Computed values

When the metal atom (of those within 4 Å) whose 1s level changes most at interstitial H (charge +1) in amorphous mixed oxide of indium, gallium and zinc in the atomic proportions 1:2:1 is calculated with HSE06 on r2SCAN geometries (remark: such values missed their lab check; a learned potential made the glass; some sites include a lasting rearrangement of the glass), the average magnitude of C_Q(⁶⁷Zn) over 5 such Zn sites is 24.8 MHz, the lower end of the range of ⁶⁷Zn C_Q magnitudes across 5 sites occupied by zinc is 19.1 MHz, the ⁶⁷Zn NMR quadrupolar coupling magnitude abs(C_Q), highest of 5 Zn sites is 31.8 MHz, the standard deviation (1σ) of the magnitude of the ⁶⁷Zn quadrupolar coupling constant C_Q over 5 Zn sites is 5.7 MHz, the mean absolute ⁷¹Ga quadrupolar coupling constant C_Q over 5 sites where that atom is Ga is 19.7 MHz and the absolute ⁷¹Ga C_Q (lowest of 5 sites where that metal is Ga) is 12.2 MHz.
When an O atom (bonded to 1 Ga and 3 Zn at 1.81 to 2.32 Å) in low-density amorphous InGaZnO4 (4.75 g/cm³) (undefected host, quenched structure no. 3) is calculated with LAK on r2SCAN geometries (remark: such values missed their lab check; a learned potential made the glass), the nuclear quadrupole coupling constant C_Q of ¹⁷O is 2.90 MHz.